Computed values

With HSE06, we obtain for the (100) surface plane of tetragonal MnTl2SiSe4 (I-42m, No. 121) (4.0-Å-thick slab) (remark: not the ground state) a highest spin magnetic moment among all atomic sites of 4.559 μ_B.